We ran r2SCAN on a (112̄0)-oriented KPZn surface (P6̄m2, No. 187) (6.0 Å thick film) and found that its EA is 2.6 eV.

We ran MS1 on Zr2VNi3 (R-3m) and found that its density of electronic states g(E) within roughly 0.4 eV on either side of the Fermi level is 1.157 states/eV per atom.

We ran r2SCAN+SOC on Ag₃Al₄CuLa₂ (C222, No. 21) and found that its density of electronic states g(E) within roughly 0.4 eV on either side of the Fermi level is 0.560 states/eV per atom.

When a (101̄0)-oriented C₃HfNb₂ surface (P3̄m1, No. 164) (8.3 Å thick film) is calculated with MS-PBEl, the density of electronic states g(E) within roughly 0.2 eV on either side of the Fermi level is 0.348 states/eV per atom.

When Ca3NbN3 (Cmcm) is calculated with M06-2X, the theoretical largest spacing between adjacent energy levels near the Fermi level is 3.293 eV and the theoretical HOMO-LUMO gap is 3.293 eV.

We ran HISS on a (1 1 0)-oriented Si surface (C2/m, No. 12) (film thickness: 10.8 Å, termination: H) and found that its theoretical lowest direct bandgap is 3.094 eV. Experimentally, bulk Si (Fd-3m) has a smallest direct gap of 3.4 eV (298 K, at Γ).

When Ni9Si2Sb (P4/mmm) is calculated with HISS (remark: doubtful: the average over energy may be far from the value at the Fermi level itself, and can even change the other way), the density of electronic states g(E) within roughly 0.4 eV on either side of the Fermi level is 0.277 states/eV per atom.

We ran PBEsol on FeIrLaSi₂ (I4̄m2, No. 119) (remark: without LO-TO splitting) and found that its highest-frequency Γ mode without LO–TO splitting is 419 cm-1.

We ran PET-MAD-S 1.6 (machine-learned potential) on Zr3Se4Te2 (C2/m) (remark: doubtful: it includes the strain energy of another functional's geometry) and found that its formation energy per atom is -1.4 eV/atom.

When a tin substitutional on antimony (Sn_Sb) (next to 2 Nb and 8 Ti) in CrNb₂Sb₅Ti₈ (C2, No. 5) (substituted fraction x = 1/10) is calculated with HSE06, the ΔE_sub is 0.7 eV.

We ran r2SCAN on a neutral antimony antisite on the aluminum site (Sb_Al) (next to 3 As and 1 Sb) in Al₂As₃Ga₆Sb₅ (Pm, No. 6) (32-atom host supercell) and found that its theoretical HOMO-LUMO gap is 0.000 eV.

When the (100) surface of Cs2NiH4 (I4/mmm) (12.2 Å film) is calculated with MS0, the EA is 1.4 eV.

We ran r2SCAN on a (1 0 0)-oriented IrV₉ surface (C2/m, No. 12) (12.0 Å thick film) and found that its average nearest-neighbor distance is 2.460 Å, its distance between the top and bottom atomic planes of the slab is 10.62 Å and its shortest interatomic distance is 2.358 Å.

When the (110) surface of Ag3Cu (P4/mmm) (8.0 Å film) is calculated with r2SCAN, the average nearest-neighbor distance is 2.672 Å, the distance between the top and bottom atomic planes of the slab is 6.155 Å and the shortest interatomic distance is 2.558 Å.

We ran LAK on CoPt₅W₂ (Amm2, No. 38) (remark: doubtful: it includes the strain energy of another functional's geometry) and found that its mixing enthalpy with respect to P63/mmc WCo₃ and P63/mmc WPt₃ is 28.95 meV/atom.

When the (110) surface of Pd2AgSb (Fm-3m) (9.1 Å film) is calculated with HSE06 (remark: doubtful), the density of electronic states g(E) within roughly 0.2 eV on either side of the Fermi level is 0.377 states/eV per atom.

When a (11-20) film of Au₂Bi₂InSb (~9 Å thick, indexed on the ordered crystal's axes, outermost In replaced by Al) is calculated with HSE06, the theoretical band-gap energy is 0.0 eV.

When a molybdenum substitutional on aluminum (Mo_Al) in cubic AlPt₃ (substituted fraction x = 1/8) is calculated with OFR2 (remark: doubtful: it includes the strain energy of another functional's geometry), the ΔE_sub is 1.4 eV.

When a ruthenium substitutional on vanadium (Ru_V) in A15 PdV₃ (Pm3̄n, No. 223) (substituted fraction x = 1/24) is calculated with HISS (remark: doubtful: the cell isn't fully relaxed), the density of electronic states g(E) within roughly 0.4 eV on either side of the Fermi level is 0.612 states/eV per atom.

When an indium substitutional on germanium (In_Ge) in Co₂GeMg₂ (P4/mbm, No. 127) (25% In doping) is calculated with BEEF-vdW, the density of electronic states g(E) within roughly 0.4 eV on either side of the Fermi level is 0.643 states/eV per atom, the spin polarization near the Fermi level is 0.18 %, the net spin magnetization integrated over the cell is 1.345 Bohr magnetons and the maximum spin magnetic moment on a single atom is 0.178 Bohr magnetons.

We ran PET-MAD-S 1.6 (machine-learned potential) on AsGaIn₄P₄ (I4̄m2, No. 119) and found that its bulk elastic modulus is 65 GPa.

When N substituting for Se (site 2 of 2) in Mo4SSe2Te5 (Cm) (1 in 4) is calculated with optB88-vdW (remark: doubtful: it includes the strain energy of another functional's geometry), the ΔE_sub is 1.1 eV.

When an aluminum substitutional on silicon (Al_Si) (site 4 of 5) in C₆GeSi₅ (Cm, No. 8) (10% Al doping) is calculated with r2SCAN+D3(BJ), the density of electronic states g(E) within roughly 0.4 eV on either side of the Fermi level is 0.043 states/eV per atom.

When a (1 1 0)-oriented Co₂Ga₈Mn surface (Cmmm, No. 65) (19.2 Å thick film) is calculated with HSE06 (remark: doubtful), the work function φ is 4.2 eV.

When As₃B₄P (P6₃mc, No. 186) is calculated with GFN1-xTB (tight binding), the volume is 13 Å³/atom.

When a (1 0 1)-oriented PtTa₂ surface (I4/mmm, No. 139) (13.7 Å thick film) is calculated with r2SCAN, the average nearest-neighbor distance is 2.759 Å, the distance between the top and bottom atomic planes of the slab is 12.46 Å and the shortest interatomic distance is 2.674 Å.

We ran MACE-MPA-0 (machine-learned potential) on LiO₃Ru (Pnma, No. 62) and found that its bulk elastic modulus is 133 GPa.

We ran PBEsol on a (1 0 0)-oriented AlGa₂LaPt surface (Imm2, No. 44) (12.8 Å thick film) and found that its density of electronic states g(E) within roughly 0.2 eV on either side of the Fermi level is 0.590 states/eV per atom.

When EuIr2 (Fd-3m) is calculated with mBEEF (remark: doubtful: it includes the strain energy of another functional's geometry), the formation energy per atom is -0.5 eV/atom.

We ran PBEsol+DMFT on a (100) film of AuFe₂Rh (~8 Å thick ({110} of the parent tetragonal lattice), outermost Au replaced by Ni) and found that its largest local d moment surviving at long times in the paramagnet is 2.814 Bohr magnetons and its highest instantaneous on-site magnetic moment of the d electrons is 2.951 Bohr magnetons.

When Co₅MnTi₄ (P4/mmm, No. 123) is calculated with PBEsol, the bulk elastic modulus is 185 GPa.

We ran HSE06 on a neutral platinum antisite on the magnesium site (Pt_Mg) in AlMg₂Pt₄Si₃ (P4̄m2, No. 115) (40-atom supercell, elemental reference states) (remark: doubtful: it includes the strain energy of another functional's geometry) and found that its E_f is 0.4 eV.